Simulation summary

According to DD-PBE0 + transition-state theory with r2SCAN prefactors, interstitial H in amorphous InGaZnO4 of low density (4.75 g/cm³) (168-atom sample no. 5) (remark: a learned potential made the glass; the activation energy is too high, to judge by measurements) has an activation energy E_a for diffusion of the defect with charge +1 between 100 and 400 °C of 1.54 eV and a log10 of the diffusion prefactor in cm²/s (charge +1, 100 to 400 °C) of -1.0.